We ran r²SCAN+rVV10 on a surface Mo atom (bonded to H and 10 Mo; level with the adsorbate-free surface's top heavy atom) beside intact adsorbed Ta(NtBu)(NEt2)3 on pristine Mo(110) (adsorption density 0.65 nm⁻²) and found that its Mo-H bond distance is 2.08 Å, its smallest bond length d(Mo–Mo) is 2.65 Å and its longest Mo–Mo bond length is 3.16 Å.